compound, system, method, remark, highest occupied level of the slab's upper half (relative to vacuum) [eV], lowest unoccupied level of the slab's upper half (relative to vacuum) [eV]
"initially bare Si(111), with adatoms and rest atoms (2×2), after adsorbing 2.0 HCl per nm²", 1.53 nm² cell, r2SCAN+rVV10, "a rebuilt layer, which a real surface needn't reach; this method missed its lab check on level shifts", -5.40, -4.19
"O-covered 4H-SiC(11-20) (bare starting surface, 14.9 O nm⁻²)", 1.07 nm² cell, HSE06//r2SCAN+rVV10, "a lower structure may exist; a rebuilt layer, which a real surface needn't reach; r2SCAN+rVV10 missed its lab check on level shifts", -6.28, -3.78